Relaxed structures from a DFT study of SiHCl2 adsorbed on Si-terminated tetragonal MoSi2(112) precovered with 2.4 (CH3)3CN per nm²

They can include metastable forms and reference structures, such as a clean host or a free molecule. Learned potentials proposed many of the starting structures, and made any amorphous part.

A slab (C16Cl2H37Mo32N4Si81), relaxed in rev-vdW-DF2 with the first 64 atoms held:
172
Lattice="12.8556 0 0 -0.0108 12.8556 0 0 0 25" pbc="T T F"
Si 0.033 0.033 6
Si 6.461 0.033 6
Si 3.244 3.247 6
Si 9.672 3.247 6
Si 0.028 6.461 6
Si 6.456 6.461 6
Si 3.239 9.675 6
Si 9.667 9.675 6
Si 4.03 0.817 6.673
Si 10.458 0.817 6.673
Si 0.814 4.031 6.673
Si 7.242 4.031 6.673
Si 4.025 7.245 6.673
Si 10.453 7.245 6.673
Si 0.808 10.459 6.673
Si 7.236 10.459 6.673
Mo 1.63 1.631 7.321
Mo 8.058 1.631 7.321
Mo 4.841 4.845 7.321
Mo 11.269 4.845 7.321
Mo 1.624 8.059 7.321
Mo 8.052 8.059 7.321
Mo 4.836 11.273 7.321
Mo 11.263 11.273 7.321
Si 5.657 2.445 7.968
Si 12.085 2.445 7.968
Si 2.44 5.659 7.968
Si 8.868 5.659 7.968
Si 5.652 8.873 7.968
Si 12.079 8.873 7.968
Si 2.435 12.087 7.968
Si 8.863 12.087 7.968
Si 0.015 0.015 8.641
Si 6.443 0.015 8.641
Si 3.226 3.229 8.641
Si 9.654 3.229 8.641
Si 0.01 6.443 8.641
Si 6.438 6.443 8.641
Si 3.221 9.657 8.641
Si 9.649 9.657 8.641
Mo 4.042 0.829 9.289
Mo 10.47 0.829 9.289
Mo 0.826 4.043 9.289
Mo 7.253 4.043 9.289
Mo 4.037 7.257 9.289
Mo 10.465 7.257 9.289
Mo 0.82 10.471 9.289
Mo 7.248 10.471 9.289
Si 1.642 1.643 9.937
Si 8.069 1.643 9.937
Si 4.853 4.857 9.937
Si 11.281 4.857 9.937
Si 1.636 8.071 9.937
Si 8.064 8.071 9.937
Si 4.847 11.285 9.937
Si 11.275 11.285 9.937
Si 5.639 2.427 10.609
Si 12.066 2.427 10.609
Si 2.422 5.641 10.609
Si 8.85 5.641 10.609
Si 5.633 8.855 10.609
Si 12.061 8.855 10.609
Si 2.417 12.069 10.609
Si 8.845 12.069 10.609
Mo 0.013 0.02 11.247
Mo 6.462 0.017 11.301
Mo 3.213 3.232 11.329
Mo 9.664 3.239 11.279
Mo 6.445 6.442 11.293
Mo 0.009 6.453 11.329
Mo 3.224 9.66 11.257
Mo 9.654 9.658 11.29
Si 4.022 0.805 11.841
Si 10.461 0.791 11.842
Si 0.817 4.036 11.898
Si 7.237 4.036 11.877
Si 10.473 7.242 11.871
Si 3.997 7.255 11.877
Si 0.808 10.448 11.857
Si 7.241 10.474 11.888
Si 1.588 1.581 12.607
Si 8.075 1.593 12.639
Si 8.021 8.03 12.601
Si 11.221 4.836 12.668
Si 4.824 4.853 12.726
Si 1.618 8.072 12.72
Si 4.811 11.26 12.699
Si 11.255 11.262 12.655
Mo 5.652 2.41 13.145
Mo 12.04 2.388 13.143
Mo 2.375 12.062 13.113
Mo 8.852 5.626 13.197
Mo 2.404 5.654 13.19
Mo 5.636 8.866 13.156
Mo 12.051 8.909 13.209
Mo 8.879 12.048 13.214
Si 0.009 0.069 13.81
Si 6.299 0.088 13.889
Si 3.355 3.073 13.865
Si 9.662 3.248 13.878
Si 0.098 6.322 13.922
Si 6.233 6.525 13.875
Si 3.198 9.734 13.869
Si 9.672 9.694 13.906
Si 4.027 0.614 14.31
Si 10.418 0.873 14.334
Si 10.257 7.38 14.31
Si 7.334 3.801 14.36
Si 0.594 4.023 14.367
Si 3.83 7.42 14.402
Si 7.333 10.223 14.383
Si 0.578 10.696 14.494
N 7.316 5.546 14.944
N 11.953 7.404 14.963
N 7.349 11.964 14.953
N 2.269 3.817 15.062
H 1.131 8.867 16.141
H 8.546 1.256 16.222
H 1.494 7.147 16.157
H 8.706 7.549 16.212
H 1.713 0.115 16.362
H 6.775 1.434 16.375
H 4.541 3.061 16.412
C 7.436 5.797 16.438
C 12.24 7.62 16.436
H 6.975 7.923 16.368
H 11.585 9.704 16.41
C 7.468 12.223 16.449
H 9.438 4.926 16.464
H 9.606 11.766 16.531
H 3.442 1.679 16.624
H 0.974 1.971 16.596
C 2.421 3.615 16.577
C 0.864 7.917 16.619
Si 1.14 11.617 16.611
C 7.648 0.861 16.725
H 12.277 5.449 16.71
H 5.307 6.162 16.691
C 7.777 7.255 16.721
H 5.291 12.24 16.698
H 3.334 5.584 16.762
C 3.623 2.727 16.914
H 5.787 4.452 16.887
H 8.546 10.37 16.876
H 6.032 10.643 16.936
H 0.266 3.551 17.004
H 8.152 3.804 16.962
C 8.491 4.854 17.016
H 10.333 8.561 16.952
C 11.411 8.781 16.98
C 8.666 11.458 17.014
C 1.162 2.92 17.115
C 6.084 5.49 17.085
C 6.173 11.722 17.106
H 1.624 5.518 17.232
H 10.756 6.226 17.198
C 11.847 6.342 17.187
C 2.571 4.972 17.259
H 1.117 7.992 17.687
Cl 2.655 10.679 17.731
H 7.761 1.024 17.808
H 7.909 7.41 17.803
H 3.79 2.745 18.002
H 11.688 8.969 18.028
Cl 12.421 11.999 17.961
H 8.671 5.091 18.076
H 8.751 11.652 18.094
H 1.288 2.706 18.189
H 6.141 5.633 18.175
H 12.195 6.387 18.23
H 6.203 11.9 18.192
H 2.851 4.838 18.316

A slab (C16Cl2H37Mo32N4Si81), relaxed in rev-vdW-DF2 with the first 64 atoms held:
172
Lattice="12.8556 0 0 -0.0108 12.8556 0 0 0 25" pbc="T T F"
Si 0.033 0.033 6
Si 6.461 0.033 6
Si 3.244 3.247 6
Si 9.672 3.247 6
Si 0.028 6.461 6
Si 6.456 6.461 6
Si 3.239 9.675 6
Si 9.667 9.675 6
Si 4.03 0.817 6.673
Si 10.458 0.817 6.673
Si 0.814 4.031 6.673
Si 7.242 4.031 6.673
Si 4.025 7.245 6.673
Si 10.453 7.245 6.673
Si 0.808 10.459 6.673
Si 7.236 10.459 6.673
Mo 1.63 1.631 7.321
Mo 8.058 1.631 7.321
Mo 4.841 4.845 7.321
Mo 11.269 4.845 7.321
Mo 1.624 8.059 7.321
Mo 8.052 8.059 7.321
Mo 4.836 11.273 7.321
Mo 11.263 11.273 7.321
Si 5.657 2.445 7.968
Si 12.085 2.445 7.968
Si 2.44 5.659 7.968
Si 8.868 5.659 7.968
Si 5.652 8.873 7.968
Si 12.079 8.873 7.968
Si 2.435 12.087 7.968
Si 8.863 12.087 7.968
Si 0.015 0.015 8.641
Si 6.443 0.015 8.641
Si 3.226 3.229 8.641
Si 9.654 3.229 8.641
Si 0.01 6.443 8.641
Si 6.438 6.443 8.641
Si 3.221 9.657 8.641
Si 9.649 9.657 8.641
Mo 4.042 0.829 9.289
Mo 10.47 0.829 9.289
Mo 0.826 4.043 9.289
Mo 7.253 4.043 9.289
Mo 4.037 7.257 9.289
Mo 10.465 7.257 9.289
Mo 0.82 10.471 9.289
Mo 7.248 10.471 9.289
Si 1.642 1.643 9.937
Si 8.069 1.643 9.937
Si 4.853 4.857 9.937
Si 11.281 4.857 9.937
Si 1.636 8.071 9.937
Si 8.064 8.071 9.937
Si 4.847 11.285 9.937
Si 11.275 11.285 9.937
Si 5.639 2.427 10.609
Si 12.066 2.427 10.609
Si 2.422 5.641 10.609
Si 8.85 5.641 10.609
Si 5.633 8.855 10.609
Si 12.061 8.855 10.609
Si 2.417 12.069 10.609
Si 8.845 12.069 10.609
Mo 0.013 0.021 11.246
Mo 6.462 0.016 11.302
Mo 3.214 3.233 11.327
Mo 9.664 3.239 11.279
Mo 6.445 6.442 11.293
Mo 0.01 6.454 11.33
Mo 3.224 9.659 11.257
Mo 9.654 9.659 11.29
Si 4.023 0.804 11.842
Si 10.461 0.791 11.842
Si 0.817 4.036 11.897
Si 7.236 4.037 11.877
Si 10.473 7.243 11.873
Si 3.997 7.253 11.877
Si 0.808 10.448 11.857
Si 7.241 10.474 11.888
Si 1.59 1.582 12.61
Si 8.074 1.593 12.638
Si 8.021 8.03 12.602
Si 11.222 4.838 12.667
Si 4.823 4.851 12.729
Si 1.619 8.072 12.72
Si 4.809 11.259 12.699
Si 11.254 11.263 12.653
Mo 5.652 2.412 13.144
Mo 12.041 2.39 13.143
Mo 2.375 12.06 13.112
Mo 8.852 5.627 13.196
Mo 2.404 5.652 13.195
Mo 5.637 8.866 13.156
Mo 12.051 8.91 13.21
Mo 8.879 12.049 13.214
Si 0.008 0.073 13.807
Si 6.293 0.089 13.889
Si 3.349 3.061 13.862
Si 9.662 3.249 13.877
Si 0.098 6.326 13.924
Si 6.235 6.523 13.876
Si 3.196 9.733 13.869
Si 9.672 9.695 13.906
Si 4.019 0.622 14.314
Si 10.416 0.876 14.334
Si 10.258 7.381 14.314
Si 7.336 3.8 14.361
Si 0.59 4.028 14.368
Si 3.835 7.42 14.4
Si 7.333 10.225 14.382
Si 0.57 10.704 14.492
N 7.32 5.545 14.944
N 2.274 3.842 15.049
N 11.955 7.409 14.968
N 7.346 11.967 14.952
H 1.507 7.195 16.145
H 1.122 8.909 16.137
H 8.55 1.252 16.227
H 8.635 7.613 16.161
H 1.668 0.149 16.346
H 6.779 1.439 16.371
H 4.556 3.103 16.382
H 9.489 5.004 16.419
C 7.458 5.8 16.435
C 12.248 7.637 16.437
H 6.899 7.903 16.403
H 11.562 9.711 16.407
C 7.462 12.225 16.449
H 9.597 11.758 16.536
H 3.46 1.723 16.628
H 1 2.008 16.621
C 2.439 3.658 16.567
C 0.869 7.955 16.613
Si 1.116 11.644 16.605
C 7.648 0.862 16.725
H 12.303 5.468 16.717
H 3.343 5.634 16.716
H 5.318 6.056 16.706
C 7.746 7.272 16.712
H 5.284 12.253 16.694
C 3.645 2.775 16.901
H 8.258 3.835 16.94
H 5.891 4.382 16.95
H 8.53 10.367 16.879
H 6.016 10.651 16.928
H 0.287 3.591 17.009
C 8.558 4.896 16.991
H 10.329 8.549 16.953
C 11.404 8.787 16.979
C 8.655 11.455 17.016
C 1.187 2.966 17.124
C 6.134 5.44 17.11
C 6.163 11.729 17.102
C 2.593 5.022 17.232
H 1.643 5.563 17.215
H 10.792 6.238 17.242
C 11.88 6.359 17.202
H 1.127 8.031 17.68
Cl 2.642 10.735 17.733
H 7.756 1.025 17.808
H 7.921 7.427 17.788
H 3.826 2.807 17.986
H 8.749 5.138 18.048
H 11.679 8.983 18.026
Cl 12.393 12.012 17.954
H 8.739 11.648 18.096
H 1.322 2.771 18.199
H 6.197 5.621 18.194
H 12.255 6.41 18.235
H 6.192 11.904 18.188
H 2.89 4.901 18.285

A slab (C16Cl2H37Mo32N4Si81), relaxed in rev-vdW-DF2 with the first 64 atoms held:
172
Lattice="12.8556 0 0 -0.0108 12.8556 0 0 0 25" pbc="T T F"
Si 0.033 0.033 6
Si 6.461 0.033 6
Si 3.244 3.247 6
Si 9.672 3.247 6
Si 0.028 6.461 6
Si 6.456 6.461 6
Si 3.239 9.675 6
Si 9.667 9.675 6
Si 4.03 0.817 6.673
Si 10.458 0.817 6.673
Si 0.814 4.031 6.673
Si 7.242 4.031 6.673
Si 4.025 7.245 6.673
Si 10.453 7.245 6.673
Si 0.808 10.459 6.673
Si 7.236 10.459 6.673
Mo 1.63 1.631 7.321
Mo 8.058 1.631 7.321
Mo 4.841 4.845 7.321
Mo 11.269 4.845 7.321
Mo 1.624 8.059 7.321
Mo 8.052 8.059 7.321
Mo 4.836 11.273 7.321
Mo 11.263 11.273 7.321
Si 5.657 2.445 7.968
Si 12.085 2.445 7.968
Si 2.44 5.659 7.968
Si 8.868 5.659 7.968
Si 5.652 8.873 7.968
Si 12.079 8.873 7.968
Si 2.435 12.087 7.968
Si 8.863 12.087 7.968
Si 0.015 0.015 8.641
Si 6.443 0.015 8.641
Si 3.226 3.229 8.641
Si 9.654 3.229 8.641
Si 0.01 6.443 8.641
Si 6.438 6.443 8.641
Si 3.221 9.657 8.641
Si 9.649 9.657 8.641
Mo 4.042 0.829 9.289
Mo 10.47 0.829 9.289
Mo 0.826 4.043 9.289
Mo 7.253 4.043 9.289
Mo 4.037 7.257 9.289
Mo 10.465 7.257 9.289
Mo 0.82 10.471 9.289
Mo 7.248 10.471 9.289
Si 1.642 1.643 9.937
Si 8.069 1.643 9.937
Si 4.853 4.857 9.937
Si 11.281 4.857 9.937
Si 1.636 8.071 9.937
Si 8.064 8.071 9.937
Si 4.847 11.285 9.937
Si 11.275 11.285 9.937
Si 5.639 2.427 10.609
Si 12.066 2.427 10.609
Si 2.422 5.641 10.609
Si 8.85 5.641 10.609
Si 5.633 8.855 10.609
Si 12.061 8.855 10.609
Si 2.417 12.069 10.609
Si 8.845 12.069 10.609
Mo 0.021 0.013 11.296
Mo 6.448 0.019 11.324
Mo 3.226 3.232 11.298
Mo 9.657 3.236 11.293
Mo 0.021 6.446 11.278
Mo 6.444 6.446 11.288
Mo 3.229 9.665 11.288
Mo 9.657 9.657 11.271
Si 10.454 0.806 11.823
Si 4.022 7.226 11.844
Si 10.447 7.223 11.846
Si 4.031 0.815 11.898
Si 0.812 4.044 11.893
Si 7.235 4.038 11.889
Si 0.812 10.468 11.861
Si 7.232 10.473 11.866
Si 1.638 1.599 12.648
Si 8.049 1.596 12.648
Si 1.626 8.018 12.62
Si 8.052 8.015 12.619
Si 11.223 11.243 12.648
Si 4.804 4.838 12.718
Si 11.229 4.843 12.696
Si 4.801 11.28 12.708
Mo 12.059 8.835 13.134
Mo 5.649 2.434 13.175
Mo 12.065 2.437 13.165
Mo 2.41 5.634 13.202
Mo 8.828 5.629 13.189
Mo 5.63 8.856 13.156
Mo 8.872 12.033 13.18
Mo 2.398 12.069 13.221
Si 12.727 0.104 13.816
Si 12.682 6.484 13.833
Si 6.287 0.08 13.943
Si 3.274 3.198 13.904
Si 9.664 3.25 13.914
Si 6.249 6.523 13.851
Si 9.69 9.626 13.859
Si 3.264 9.688 13.899
Si 10.333 0.903 14.272
Si 10.406 7.225 14.348
Si 3.912 7.305 14.334
Si 0.905 10.186 14.298
Si 7.373 10.184 14.323
Si 0.945 3.794 14.409
Si 7.32 3.832 14.396
Si 4.015 0.759 14.596
N 0.877 5.552 14.948
N 7.32 5.586 14.949
N 0.776 11.888 14.917
N 7.405 11.899 14.937
H 1.894 7.812 16.143
H 7.328 8.064 16.106
H 1.604 1.161 16.237
H 7.692 1.367 16.17
H 0.116 7.922 16.294
C 0.921 5.889 16.433
C 7.42 5.918 16.434
H 8.984 7.453 16.401
H 9.605 11.073 16.355
C 0.705 12.042 16.423
H 11.392 12.05 16.405
C 7.653 12.051 16.43
H 9.28 0.641 16.529
H 12.715 1.181 16.509
H 9.377 4.997 16.647
H 3.062 5.511 16.576
H 11.599 5.818 16.614
H 5.471 4.94 16.663
H 5.418 6.721 16.74
C 7.925 7.337 16.677
C 1.012 7.397 16.657
H 12.093 10.428 16.652
H 2.811 11.495 16.672
H 5.531 12.429 16.74
C 8.202 0.587 16.751
C 0.791 0.665 16.789
H 1.668 10.136 16.794
Si 4.024 1.572 16.905
H 12.406 4.256 16.924
H 8.283 9.993 16.871
H 5.996 10.731 16.927
C 8.671 11.021 16.929
C 12.207 11.497 16.894
H 3.012 2.65 16.983
H 8.025 3.89 17.012
H 2.033 4.122 17.008
C 6.001 5.83 17.022
C 1.819 11.201 17.042
C 8.377 4.93 17.101
C 2.126 5.215 17.073
C 12.487 5.347 17.067
C 6.319 11.768 17.124
Cl 5.758 2.56 17.527
H 1.116 7.597 17.735
H 7.824 7.573 17.749
H 8.069 0.809 17.821
H 0.957 0.797 17.866
H 8.898 11.234 17.986
H 12.109 11.625 17.983
H 2.188 5.483 18.138
H 12.479 5.559 18.147
H 6.044 5.787 18.122
H 1.808 11.297 18.135
H 8.463 5.163 18.174
H 6.394 11.918 18.211
Cl 3.647 0.471 18.669

A slab (C16H36Mo32N4Si80), relaxed in rev-vdW-DF2 with the first 64 atoms held:
168
Lattice="12.8556 0 0 -0.0108 12.8556 0 0 0 25" pbc="T T F"
Si 0.033 0.033 6
Si 6.461 0.033 6
Si 3.244 3.247 6
Si 9.672 3.247 6
Si 0.028 6.461 6
Si 6.456 6.461 6
Si 3.239 9.675 6
Si 9.667 9.675 6
Si 4.03 0.817 6.673
Si 10.458 0.817 6.673
Si 0.814 4.031 6.673
Si 7.242 4.031 6.673
Si 4.025 7.245 6.673
Si 10.453 7.245 6.673
Si 0.808 10.459 6.673
Si 7.236 10.459 6.673
Mo 1.63 1.631 7.321
Mo 8.058 1.631 7.321
Mo 4.841 4.845 7.321
Mo 11.269 4.845 7.321
Mo 1.624 8.059 7.321
Mo 8.052 8.059 7.321
Mo 4.836 11.273 7.321
Mo 11.263 11.273 7.321
Si 5.657 2.445 7.968
Si 12.085 2.445 7.968
Si 2.44 5.659 7.968
Si 8.868 5.659 7.968
Si 5.652 8.873 7.968
Si 12.079 8.873 7.968
Si 2.435 12.087 7.968
Si 8.863 12.087 7.968
Si 0.015 0.015 8.641
Si 6.443 0.015 8.641
Si 3.226 3.229 8.641
Si 9.654 3.229 8.641
Si 0.01 6.443 8.641
Si 6.438 6.443 8.641
Si 3.221 9.657 8.641
Si 9.649 9.657 8.641
Mo 4.042 0.829 9.289
Mo 10.47 0.829 9.289
Mo 0.826 4.043 9.289
Mo 7.253 4.043 9.289
Mo 4.037 7.257 9.289
Mo 10.465 7.257 9.289
Mo 0.82 10.471 9.289
Mo 7.248 10.471 9.289
Si 1.642 1.643 9.937
Si 8.069 1.643 9.937
Si 4.853 4.857 9.937
Si 11.281 4.857 9.937
Si 1.636 8.071 9.937
Si 8.064 8.071 9.937
Si 4.847 11.285 9.937
Si 11.275 11.285 9.937
Si 5.639 2.427 10.609
Si 12.066 2.427 10.609
Si 2.422 5.641 10.609
Si 8.85 5.641 10.609
Si 5.633 8.855 10.609
Si 12.061 8.855 10.609
Si 2.417 12.069 10.609
Si 8.845 12.069 10.609
Mo 0.016 0.023 11.241
Mo 6.456 0.013 11.303
Mo 3.216 3.234 11.317
Mo 9.665 3.236 11.277
Mo 6.447 6.444 11.294
Mo 0.008 6.454 11.331
Mo 3.225 9.659 11.251
Mo 9.653 9.659 11.289
Si 10.46 0.792 11.845
Si 0.811 10.441 11.836
Si 4.022 0.801 11.869
Si 0.819 4.036 11.899
Si 7.238 4.038 11.88
Si 10.47 7.238 11.875
Si 3.996 7.25 11.883
Si 7.235 10.475 11.887
Si 1.593 1.581 12.623
Si 8.072 1.589 12.64
Si 8.022 8.028 12.602
Si 4.819 4.846 12.738
Si 11.225 4.843 12.67
Si 1.62 8.062 12.716
Si 4.798 11.256 12.704
Si 11.254 11.279 12.671
Mo 5.657 2.421 13.136
Mo 12.047 2.392 13.142
Mo 2.364 12.043 13.117
Mo 2.401 5.649 13.2
Mo 8.86 5.625 13.197
Mo 5.633 8.861 13.156
Mo 12.038 8.892 13.184
Mo 8.866 12.048 13.21
Si 12.844 0.078 13.834
Si 6.251 0.097 13.893
Si 3.33 3.01 13.857
Si 9.672 3.242 13.873
Si 0.106 6.345 13.95
Si 6.244 6.516 13.876
Si 3.199 9.692 13.851
Si 9.664 9.692 13.898
Si 10.429 0.853 14.34
Si 10.261 7.391 14.336
Si 0.596 10.658 14.314
Si 3.972 0.649 14.388
Si 7.34 3.802 14.367
Si 0.581 4.044 14.372
Si 3.873 7.377 14.426
Si 7.322 10.233 14.378
N 7.326 11.979 14.946
N 2.291 3.899 15.005
N 7.334 5.55 14.951
N 11.974 7.457 14.983
H 1.562 7.453 16.088
H 8.533 7.723 16.087
H 8.467 1.294 16.194
H 1.096 9.153 16.249
H 4.623 3.458 16.257
H 6.697 1.432 16.381
H 9.603 5.192 16.356
C 7.515 5.822 16.433
C 12.274 7.777 16.439
H 6.796 7.878 16.442
H 11.625 9.867 16.358
C 7.441 12.238 16.44
H 1.319 1.875 16.525
C 2.472 3.731 16.519
H 9.585 11.827 16.52
C 0.893 8.139 16.624
C 7.589 0.879 16.715
H 3.757 1.966 16.674
H 5.356 5.827 16.744
C 7.709 7.315 16.692
H 5.266 12.198 16.694
H 12.26 5.609 16.804
H 3.2 5.762 16.794
C 3.8 3.051 16.857
H 0.352 3.314 16.942
H 8.48 3.921 16.877
C 8.697 5.001 16.946
H 10.348 8.729 16.877
C 11.425 8.951 16.934
H 8.558 10.409 16.866
H 6.055 10.62 16.944
H 1.448 5.575 16.99
C 8.655 11.499 17.007
C 1.341 2.839 17.056
H 6.161 4.277 17.136
C 6.161 11.705 17.107
C 2.413 5.1 17.183
C 6.258 5.369 17.178
C 11.898 6.538 17.27
H 10.808 6.463 17.357
H 1.152 8.118 17.694
H 7.716 1.047 17.796
H 7.94 7.483 17.756
H 4.028 3.206 17.924
H 8.889 5.237 18.004
H 11.671 9.145 17.991
H 1.504 2.646 18.128
H 8.731 11.694 18.088
H 6.32 5.665 18.238
H 6.194 11.894 18.191
H 2.535 4.999 18.274
H 12.316 6.61 18.285
